Calculated properties

DFT-PBEsol predicts that Mo substituting for Ge in ZnGeO3 in Pnma (1 in 8) has a net spin moment of the cell of 1.926 μB and a largest spin moment on one atom of 1.073 μB.
DFT-PBEsol gives the As(i) (q = 0) defect in BaVAsO6 in P312, no. 149 (27-atom supercell) a net spin moment of the cell of 3 μB and a largest spin moment on one atom of 0.731 μB.